Calculated properties

compound, space group, functional, result
Mg4SSeTe2, R3m, HSE06, ΔH_f -1.22 eV/atom
stannite Cu2CdSnS4, I-42m, r2SCAN+D3(BJ)+SOC, V/N 20.8 Å³/atom
CsAuF6, R-3, HSE06, computed energy band gap 4.54 eV
Li2Ca4PNSe2, I4/mmm, r2SCAN+D3(BJ)-ATM, V/N 21.5 Å³/atom